DFT results

Calculations on a suspended 3-cation-layer-thick TiO2 membrane cut parallel to the (101) plane of anatase (I41/amd) (without adsorbed species) with r2SCAN+rVV10 (remark: not checked against measurements; these methods wrongly put other TiO2 phases below rutile) yield a ΔE vs. bulk rutile (P42/mnm) of 327.0 meV per cation and a total energy of the uncleaved crystal relative to that of bulk rutile (space group P42/mnm) of -4.3 meV per cation.